{"compound": "Ge1 Ir1", "space_group": "#62", "system": "gap: HSE06, wavelength: 193, period: 100, width: 30, height: 150", "method": "r2SCAN, with independent particles", "real part of the film's complex refractive index at 193 nm": 2.50, "film extinction coefficient at 193 nm": 2.48}
{"compound": "Ga1 O6 Ta1 Ti1", "space_group": "#102", "system": "gap: HSE06, wavelength: 193, period: 100, width: 30, height: 150", "method": "r2SCAN with the gap of HSE06, with independent particles", "real part of the film's complex refractive index at 193 nm": 2.37, "film extinction coefficient at 193 nm": 0.92}